formula	symmetry	case	functional	remark	average electron effective mass [m₀]
GeCl2F3I	Cmce, orthorhombic	under 0.5 GPa	r2SCAN+D3(BJ)	doubtful	1.02
ordered AlAs0.375Sb0.625	R3m, rhombohedral	under 2 GPa	DFT (r2SCAN)	-	0.20